Formula & Case & Theory & Remark & Shortest bond length Nb-Cl [Å] & Longest bond length Nb-Cl [Å] & Shortest bond length Nb-Si (to the surface) [Å] & Longest bond length Nb-Si (to the surface) [Å] & Shortest bond length Nb-Ni (to the surface) [Å] & Longest bond length Nb-Ni (to the surface) [Å] \\
\hline
clean (010)-oriented NiSi surface (Pnma convention, b shorter than a and c) & Nb atom (in Cl3Nb; bonded to 3 Cl, and to 4 Si and 4 Ni of the surface) of reacted NbCl5 (split into Cl3Nb (on Ni and Si), Cl (on Si) and Cl (on Ni and Si)), areal coverage of 0.89 per square nanometer & r2SCAN+rVV10 & the thin slab distorts; the surface is metastable, as it has a lower form; other products may be lower & 2.43 & 2.91 & 2.49 & 2.86 & 2.71 & 2.90 \\